Simulation summary

| formula | system | functional | remark | result |
|---|---|---|---|---|
| otherwise clean pseudomorphic Si₀.₇₅Ge₀.₂₅(001)-2×1 on Si (−1.0% in-plane strain) | reaction Cl* + H* → HCl(g) (recombinative desorption) at neighbouring atoms of two dimers in one row (Si-Cl and Ge-H), 2.36 nm² supercell | RPBE//r2SCAN+rVV10 | r2SCAN+rVV10 missed its lab check on barriers; no saddle was found; one random arrangement of the alloy | activation barrier 1.51 eV |
| α-cristobalite SiO2(101) with 4.9 single silanols per nm² | etch step (*O)2SiF2 + H(g) → (*O)SiHF2 + *O• (H• breaking the Si-O back bond, from the Si side; once the site has reacted with 1 HF), 1.63 nm² cell | HSE06-D3(BJ)//r2SCAN+rVV10 with a ωB97M-V cluster correction | r2SCAN+rVV10 missed its lab check on barriers; semilocal DFT tends to lower or remove radicals' barriers | intrinsic activation energy (relative to the adsorbed reactant) 2.67 eV; transition state energy with respect to the separated reactants 2.66 eV; E_a,rev 0.80 eV; overall barrier (largest rise from any state to a later one) 2.67 eV |
| otherwise H-terminated Si(001)-(2×1) with rebonded SB steps | reaction SiHCl3(g) → SiHCl2* + Cl* (dissociative adsorption) at two neighbouring rebonded atoms at a step's foot (bare Si and bare Si), 4.73 nm² supercell | r2SCAN+rVV10 | this method missed its lab check on barriers; a barrierless path may exist; a lower path may exist | activation barrier from the adsorbed state 0.40 eV; E_TS relative to separated reactants 0.01 eV; reverse reaction barrier 2.49 eV; overall energy barrier (largest rise from any state to a later one) 0.40 eV |
| H-terminated Si₀.₅Ge₀.₅(100)-(2×1) (one H per dimer atom) | reaction Si-H* + PH3 → Si-PH2* + H2, surface cell area 1.22 nm² | HSE06-D3(BJ)//r2SCAN+rVV10 | r2SCAN+rVV10 missed its lab check on barriers; one random arrangement of the alloy | E_a from the adsorbed state 2.14 eV; E_TS relative to the separated reactants 1.80 eV |
| Ge(111), with one H on each top Ge atom | reaction Ge-H* + MoO2Cl2 → Ge-MoO2Cl* + HCl (ligand exchange on a hydrogen-ended surface), 1.25 nm² cell | r2SCAN+rVV10 | not checked against measurements | activation barrier from the adsorbed state 1.17 eV; E_TS relative to separated reactants 0.84 eV; E_a,rev (from adsorbed products) 0.46 eV; ΔE‡_overall, largest rise from any state to a subsequent one, desorption step included 1.17 eV |
| AlN(10-10), with one NH2 on each top Al and one H on each top N | reaction N-H* + N-AlMe(OiPr)* → (N)2Al(OiPr)* + CH4 (later ligand exchange; following N-H* + AlMe2(OiPr) → N-AlMe(OiPr)* + CH4; the grafted Al is bonded to one N and one NH2 of the surface), 0.93 nm² cell | rev-vdW-DF2//r2SCAN+rVV10 | r2SCAN+rVV10 missed its lab check on barriers; may be largely strain | activation barrier 1.53 eV; E_a,rev (from adsorbed products) 1.27 eV |
| a-Si₃N₄ with coverages of 4.3 nm⁻² for F and 4.3 nm⁻² for NH | etch step (*N)2SiF2 + COF2(g) → (*N)SiF3 + *N(COF) (COF2 breaking the Si-N back bond; once the site has reacted with 1 HF), 1.16 nm² slab cell, reaction at the Si with starting bonds of 1.58 and 1.58 Å to F and 1.72 and 1.74 Å to N, of which the 1.72 Å one is cleaved | HSE06-D3(BJ)//r2SCAN+rVV10 | r2SCAN+rVV10 missed its lab check on barriers; its edge-sharing tetrahedra may be unusually reactive; one patch of a glass that a learned potential made; one site of one small amorphous model; the surface is metastable, as it has a lower form | energy barrier from the adsorbed reactants to the transition state 1.12 eV; TS energy relative to isolated reactants 0.72 eV; activation energy of the reverse reaction 1.82 eV; overall energy barrier (largest rise from any state to a later one) 1.12 eV |
| a-Ta₂O₅ with a surface OH coverage of 4.7 per nm² | reaction O-H* + Ru(acac)3 → O-Ru(acac)2* + Hacac (Ru(acac)3 = tris(acetylacetonato)ruthenium), surface cell area 1.27 nm² | rev-vdW-DF2//r2SCAN+rVV10 | r2SCAN+rVV10 missed its lab check on barriers; crowded by its periodic images; one patch of a glass that a learned potential made; the slab has a lower form | E_a from the adsorbed state 1.65 eV; E_TS relative to the separated reactants -0.03 eV |
| clean (111) facet of Cu | reaction HBpin → C6H12BO2* + H* (by C-H scission; HBpin = pinacolborane), surface cell area 0.88 nm² | rev-vdW-DF2//r2SCAN+rVV10 | r2SCAN+rVV10 missed its lab check on barriers | E_a from the adsorbed state 1.44 eV; E_TS relative to the separated reactants 0.98 eV |
| otherwise bare Al₀.₅Ga₀.₅As(110) | reaction CH3* + H* → CH4(g) (recombinative desorption) at two bonded surface atoms (Ga-CH3 and As-H), 1.36 nm² supercell | RPBE//r2SCAN+rVV10 | r2SCAN+rVV10 missed its lab check on barriers; a higher saddle may lie on the way; one random arrangement of the alloy | activation barrier 1.47 eV; E_a,rev (from adsorbed products) 2.03 eV |
| β-phase ZrF₄(100) | ligand transfer F* + AlCl(CH3)2 → CH3* + AlFCl(CH3), which hands CH3 to a top Zr atom (originally bonded to 6 F), 1.54 nm² supercell | rev-vdW-DF2//r2SCAN+rVV10 | r2SCAN+rVV10 missed its lab check on barriers; a higher saddle may lie on the way; the barrier may be largely the molecule's release from another site | intrinsic activation energy (relative to the adsorbed reactant) 0.90 eV; transition state energy with respect to the separated reactants -0.56 eV; reverse activation barrier relative to the adsorbed products 0.55 eV; max_(i<j) (E_j − E_i) along the reaction path, including desorption 1.92 eV |
| Si(001)-(2×1):H with one P atom immediately below the reaction site, which is itself not part of the H coverage | reaction SiH2Cl2(g) → SiH2Cl* + Cl* (dissociative adsorption) at the two atoms of one dimer (bare Si and bare Si), 2.36 nm² supercell | HSE06-D3(BJ)//r2SCAN+rVV10 | r2SCAN+rVV10 missed its lab check on barriers; a lower path may exist; its electronic state is in doubt | activation barrier from the adsorbed state 0.20 eV; E_TS relative to separated reactants -0.27 eV; E_a,rev (from an intermediate) 1.41 eV; overall energy barrier (largest rise from any state to a later one) 0.20 eV |
| Rh(111) with 4.0 Cl per nm² on its terrace | etch step *RhCl + *Cl → RhCl2(g) (the Rh is an adatom, and takes Cl from the terrace), 0.99 nm² cell | RPBE//r2SCAN+rVV10 | not checked against measurements; a higher saddle may lie on the way; its electronic state is in doubt; r2SCAN+rVV10's magnetism here may be an artefact | activation barrier 0.06 eV; reverse activation barrier relative to the adsorbed products 0.36 eV |
| hydroxylated monoclinic ZrO2(-111), with 4.5 bridging OH per nm² | reaction C4H12NSi* + H2 → C4H13NSi + H* at a full inhibitor layer of bis(dimethylamino)dimethylsilane (bound by SiMe2(NMe2)2 + H* → SiC4H12N* + C2H7N; 2.3 per nm²), 1.33 nm² cell | HSE06-D3(BJ)//r2SCAN+rVV10 | r2SCAN+rVV10 missed its lab check on layers' densities and losses; a higher saddle may lie on the way | E_a from the adsorbed state 1.78 eV; E_TS relative to the separated reactants 1.64 eV |
| OH-terminated a-MoO₃ (4.1 OH/nm²) as a model for molybdenum native oxide | reaction O-H* + Ru(chd)(CO)3 → O-Ru(CO)3(chd·H)* (Ru(chd)(CO)3 = tricarbonyl(1,3-cyclohexadiene)ruthenium), surface cell area 1.46 nm² | rev-vdW-DF2//r2SCAN+rVV10 | r2SCAN+rVV10 missed its lab check on barriers; an electron probably moves on adsorption; one patch of a glass that a learned potential made | E_a from the adsorbed state 0.97 eV |
| H-covered GaN(0001) surface | reaction H* + H* → H2(g) (recombinative desorption) at two neighbouring top atoms (In-H and Ga-H), fractional H surface coverage 0.75, slab supercell with 1.05 nm² surface area per side | r2SCAN+rVV10 | this method missed its lab check on barriers | activation barrier 1.49 eV; E_a,rev (from adsorbed products) 0.09 eV; ΔE‡_overall, largest rise from any state to a subsequent one, desorption step included 1.60 eV |
| (001) facet of CuCl₂ | ligand transfer Cl* + Zn(C2H5)2 → C2H5* + ZnCl(C2H5), which hands C2H5 to a top Cu atom (originally bonded to 4 Cl), 1.67 nm² supercell | HSE06-D3(BJ)//r2SCAN+rVV10 | r2SCAN+rVV10 missed its lab check on barriers; a barrierless path may exist; a higher saddle may lie on the way; a lower magnetic state may exist; a spin crossing wasn't calculated; its electronic state is in doubt | intrinsic activation energy (relative to the adsorbed reactant) 0.43 eV; reverse activation barrier relative to the adsorbed products 0.61 eV |
| amorphous WO₃ with 4.1 OH/nm² (model of the native oxide on W) | reaction O-H* + HfCp2Me2 → O-Hf(C5H5)Me2* + CpH (HfCp2Me2 = bis(cyclopentadienyl)dimethylhafnium), surface cell area 1.46 nm² | rev-vdW-DF2//r2SCAN+rVV10 | r2SCAN+rVV10 missed its lab check on barriers; a higher saddle may lie on the way; an unconfirmed saddle; one patch of a glass that a learned potential made | E_a from the adsorbed state 1.16 eV; E_TS relative to the separated reactants 0.33 eV |
| (110) facet of MgF₂ | ligand transfer F* + Si(CH3)4 → CH3* + SiF(CH3)3, which hands CH3 to a top Mg atom (originally bonded to 5 F), 1.58 nm² supercell | RPBE//r2SCAN+rVV10 | r2SCAN+rVV10 missed its lab check on barriers | intrinsic activation energy (relative to the adsorbed reactant) 2.64 eV; transition state energy with respect to the separated reactants 2.76 eV; reverse activation barrier relative to the adsorbed products 0.74 eV; max_(i<j) (E_j − E_i) along the reaction path, including desorption 2.76 eV |
| clean (110) facet of W | reaction phenol → OPh* + H* (by O-H scission), surface cell area 1.13 nm² | r2SCAN+rVV10 | this method missed its lab check on barriers | E_a from the adsorbed state 0.33 eV; E_TS relative to the separated reactants -2.82 eV |
| bare Mo(110) | reaction SiMe(NMe2)3 → SiMe(NMe2)2* + NMe2* (SiMe(NMe2)3 = tris(dimethylamino)(methyl)silane), 1.12 nm² cell | RPBE//r2SCAN+rVV10 | r2SCAN+rVV10 missed its lab check on barriers; the saddle may be that of another motion | E_a from the adsorbed state 0.07 eV; E_TS relative to the separated reactants 1.34 eV; maximum barrier from a local minimum on the reaction path 0.41 eV |
| sixfold-coordinated site on the α-AlF₃ (011̄2) surface | ligand transfer F* + Hhfac → hfac* + HF, which hands hfac to a top Al atom (originally bonded to 6 F), 1.92 nm² supercell | ωB97M-V//r2SCAN+rVV10 | r2SCAN+rVV10 missed its lab check on barriers | intrinsic activation energy (relative to the adsorbed reactant) 1.41 eV; transition state energy with respect to the separated reactants -0.37 eV; reverse activation barrier relative to the adsorbed products 1.74 eV |
| clean (0001) facet of Ru | reaction Ta(NMe2)5 → C10H29N5Ta* + H* (by C-H scission; Ta(NMe2)5 = pentakis(dimethylamido)tantalum), surface cell area 1.01 nm² | rev-vdW-DF2//r2SCAN+rVV10 | r2SCAN+rVV10 missed its lab check on barriers | E_a from the adsorbed state 0.21 eV; E_TS relative to the separated reactants -1.46 eV |
| a-HfO₂ surface, no adsorbates | etch step *Hf + *OH + HBr(g) → *Hf-Br + H2O(g) (HBr turning OH into H2O; once the site has reacted with 1 HBr), 1.19 nm² supercell | rev-vdW-DF2//r2SCAN+rVV10 | not checked against measurements; one patch of a glass that a learned potential made; the barrier may be largely the molecule's release from another site | intrinsic activation energy (relative to the adsorbed reactant) 1.43 eV; transition state energy with respect to the separated reactants 0.83 eV; reverse activation barrier relative to the adsorbed products 0.61 eV |
| clean InAs (110) facet | reaction Be (adatom) + In (top layer) → Be (top layer) + In (adatom) (an adatom's exchange into the top layer), 1.57 nm² supercell | rev-vdW-DF2//r2SCAN+rVV10 | not checked against measurements | activation barrier 0.21 eV; reverse reaction barrier 1.83 eV |
| bare (110) surface of rutile TiO₂ | etch step CF3I(g) → CF3 (on 1 O and 1 Ti) + I (on 1 Ti) (CF3I breaking its C-I bond), 1.15 nm² supercell | HSE06-D3(BJ)//r2SCAN+rVV10 | not checked against measurements; sensitive to the slab's thickness | intrinsic activation energy (relative to the adsorbed reactant) 2.22 eV; transition state energy with respect to the separated reactants 1.48 eV; E_a,rev 3.60 eV; overall barrier (largest rise from any state to a later one) 2.22 eV |
| Cl/Si(001)-(2×1) with ε∥ = −1.5% | reaction Sn (second layer) + Si (top layer) → Sn (top layer) + Si (second layer) (direct exchange between the top two layers; the two bonded atoms swap places directly, with no adatom or vacancy to help), 2.29 nm² supercell | HSE06-D3(BJ)//r2SCAN+rVV10 | not checked against measurements | activation barrier 3.10 eV; reverse reaction barrier 3.12 eV; overall energy barrier (largest rise from any state to a later one) 3.10 eV |